DFT results

Calculations on a bismuth atom occupying a zinc lattice site in monoclinic ZnBa$_{2}$O$_{3}$ in C2/c, No. 15 (1 of 4 replaced) with GGA-PBEsol yield a theoretical widest gap in the density of states around E$_{F}$ of 1.782 eV and a theoretical energy of the lowest unoccupied state relative to the highest occupied state of 0.234 eV.

Calculations on a barium atom occupying a rubidium lattice site in tetragonal VRb$_{2}$F$_{4}$ in I4/mmm, No. 139 (1 of 8 replaced) with DSH yield a theoretical widest gap in the density of states around E$_{F}$ of 5.090 eV and a theoretical energy of the lowest unoccupied state relative to the highest occupied state of 0.000 eV.